Calculated properties

Task: estimate the r²SCAN+D4 result for MgHg2S3 (Cc).
Answer: formation energy -0.72 eV per atom

Q: What does SevenNet-l3i5 (machine-learned potential) give for Fe2Zn3Ge (P63/mmc)?
A: The formation energy is 0.16 eV per atom.

Task: estimate the PBEsol result for Ba3SiO (Pm-3m).
Answer: formation energy -1.23 eV per atom

Task: estimate the PBEsol result for Ti4InN3 (P63/mmc).
Answer: formation energy -1.61 eV per atom

Q: What does r²SCAN give for CdSn3S4 (R-3m)?
A: The formation energy is -0.46 eV per atom.

Q: What does HSE06 give for CuIn4 (Im-3m)?
A: The formation energy is 0.06 eV per atom.

Q: What does PBEsol give for Ge3C4 (C2/m)?
A: The formation energy is 0.58 eV per atom.

Q: What does PBEsol give for V5C3P2 (R-3m)?
A: The formation energy is -0.73 eV per atom.

Q: What does optB88-vdW give for RbKHgTe (F-43m)?
A: The formation energy is -0.95 eV per atom.

Task: estimate the r²SCAN+rVV10 result for SrTaF7 (P21/m) (remark: doubtful: it includes the strain energy of another functional's geometry).
Answer: formation energy -3.86 eV per atom

Task: estimate the RPA@r²SCAN result for Ta3PdNi2 (P4/mmm).
Answer: formation energy -0.18 eV per atom

Q: What does PET-OMAD-S (machine-learned potential) give for Hf2Si6C7Ge (R3m)?
A: The formation energy is 0.00 eV per atom.

Task: estimate the SOGGA result for TiV2CrN4 (Imma) (Imma configuration, 46% heteroatomic pairs) (remark: doubtful: it includes the strain energy of another functional's geometry).
Answer: formation energy -1.22 eV per atom

Q: What does r²SCAN give for ScSi2 (I4/mmm)?
A: The formation energy is -0.24 eV per atom.

Q: What does PBEsol give for Ag2SbAlSe4 (Ama2)?
A: The formation energy is -0.25 eV per atom.

Q: What does optB88-vdW give for Nb3Cr (C2/m) (remark: doubtful: it includes the strain energy of another functional's geometry)?
A: The formation energy is 0.08 eV per atom.

Q: What does PBEsol give for La2Rh3Zn (R-3m)?
A: The formation energy is -0.68 eV per atom.

Q: What does MACE-MPA-0 (machine-learned potential) give for Ag5Zn2 (I4/mmm)?
A: The formation energy is -0.01 eV per atom.

Q: What does HSE06 give for Cs2SiAsP (Ima2)?
A: The formation energy is -0.54 eV per atom.

Q: What does SevenNet-0 (machine-learned potential) give for Sr4Hf3RuO12 (P4/mmm)?
A: The formation energy is -2.99 eV per atom.

Q: What does HSE06+D3(BJ) give for AsSb3S3Te3 (Pm) (remark: doubtful: it includes the strain energy of another functional's geometry)?
A: The formation energy is -0.11 eV per atom.

Task: estimate the PET-OMat-S (machine-learned potential) result for MnFe3Pd (I4mm).
Answer: formation energy 0.03 eV per atom

Task: estimate the vdW-DF3-opt2 result for Cu2BiScSe4 (I-42m).
Answer: formation energy -0.53 eV per atom

Task: estimate the PET-OMat-S (machine-learned potential) result for InAl2BN4 (P2/m).
Answer: formation energy -0.15 eV per atom

As measured, Nb2N (phase not stated) has a formation enthalpy of -253.1 kJ/mol (298.15 K).
Q: What does MACE-MPA-0 (machine-learned potential) give for Nb2N (P42/mnm)?
A: The formation energy is -0.82 eV per atom.

Q: What does SevenNet-l3i5 (machine-learned potential) give for YSH (P-6m2)?
A: The formation energy is -1.54 eV per atom.

Task: estimate the SCAN+rVV10 result for PtIn2 (I4/mcm).
Answer: formation energy -0.50 eV per atom

Task: estimate the SevenNet-0 (machine-learned potential) result for ordered Mg1.5Hg0.5Ag (P4/mmm).
Answer: formation energy -0.22 eV per atom

Q: What does HSE06 give for langasite-type Ca3Al3Si2NbO14 (remark: doubtful: it includes the strain energy of another functional's geometry)?
A: The formation energy is -3.16 eV per atom.

Task: estimate the r²SCAN result for Pb5S2SeTe2 (I4mm).
Answer: formation energy -0.56 eV per atom

Task: estimate the PET-OMat-S (machine-learned potential) result for ordered Co2Ge0.5Si0.5 (P4/mmm).
Answer: formation energy -0.06 eV per atom

Task: estimate the PBEsol result for AlPS2Se2 (P1).
Answer: formation energy -0.47 eV per atom